Calculated properties

crystal	symmetry	functional	bulk modulus in the Reuss approximation at 300 K calculated with the PBEsol functional [GPa]
KLaF4	P4/mmm	PBEsol, Reuss's bound at 300 K	49
Lu2ThS4	P2/m	PBEsol, Reuss's bound at 300 K	76